ordered Ca₂NBr₀.₅I₀.₅ (R3̄m, No. 166), (112̄0) slab, 3.7 Å film | rev-vdW-DF2 (remark: doubtful: it includes the strain energy of another functional's geometry) | surface formation energy: 0.6 J/m²
Pd₄Al (P2₁3, No. 198), (001) slab, 13.2 Å film | EAM (force field) | surface formation energy: 1.5 J/m²
Pt₅Ge₂ (C2/c, No. 15), (001) slab, 11.1 Å film | HISS (remark: doubtful: it includes the strain energy of another functional's geometry) | surface formation energy: 1.7 J/m²
CoAs₂O₆ (P3̄1m, No. 162), (101̄1) slab, 6.1 Å film | SevenNet-l3i5 (machine-learned potential) (remark: not the ground state) | surface formation energy: 0.7 J/m²